Computed values

the reaction NH3* → NH2* + H* on Mo(110) precovered with 10.7 F per nm², 1.12 nm² cell by rev-vdW-DF2 (remark: not checked against measurements; the layer has a lower arrangement that the search missed) → ΔEr (each adsorbed species calculated separately) -0.46 eV
cleavage of bromine from surface-bound SiBrI₃, with SiI₃ and Br both staying adsorbed, on C54-TiSi₂(111) terminated by silicon by r²SCAN+rVV10//rev-vdW-DF2 (remark: not checked against measurements) → ΔEr (each adsorbed species calculated separately) -1.05 eV